Computed values

Formula, System, Functional, Remark, Reacting C–H bond distance at the saddle point [Å], Reacting H–Ru bond distance at the saddle point [Å], Reacting C–Ru bond distance at the saddle point [Å]
clean (0001) facet of Ru, "reaction Ru(EtCp)2 → C14H17Ru* + H* (by C-H scission; Ru(EtCp)2 = bis(ethylcyclopentadienyl)ruthenium) at a full inhibitor layer of HCOOH (bound by HCOOH → CHO2* + ½ H2; 7.6 per nm²), less one molecule per cell,, supercell area of 1.57 nm²", r2SCAN+rVV10, an unconfirmed saddle, 1.82, 1.65, 2.23